Task: estimate the PBEsol result for a (111) slab of YB6 (Pm-3m) (4.7 Å thick).
Answer: electron affinity χ 4.76 eV

Task: estimate the PBE+D4 result for a (010) slab of BiSb3SeTe5 (Cm) (8.5 Å thick).
Answer: electron affinity χ 3.98 eV

Task: estimate the MS2 result for a 2D slab of NbS2I2.
Answer: electron affinity χ 3.95 eV

Task: estimate the HSE06@PBE result for the (110) surface of ZnO (F-43m) (4.9 Å film).
Answer: electron affinity χ 4.28 eV
Measurements on ZnO (phase not stated) find an electron affinity of 4.1 eV (from conduction band level).

Q: What does LDA give for a (100) slab of In2O3 (C2/m) (12.9 Å thick)?
A: The electron affinity χ is 6.03 eV.
Experiment gives In2O3 (Ia-3) an electron affinity of 4.5 eV.

Q: What does HSE06@PBE give for a (11-20) slab of alpha-GeTe (R3m) (12.7 Å thick)?
A: The electron affinity χ is 3.95 eV.
Experiment gives GeTe (R3m) an electron affinity of 4.2 eV (2e+20 carriers per cm³, from Al-Al2O3-GeTe junction, tunnelling).

Q: What does PBE0@PBE give for a sheet of BiSbSeTe2 (R3m) (1 layer) (remark: doubtful)?
A: The electron affinity χ is 3.97 eV.

Q: What does RPBE give for Si_C in a sheet of C (5.56% Si-doped) (remark: doubtful)?
A: The electron affinity χ is 3.95 eV.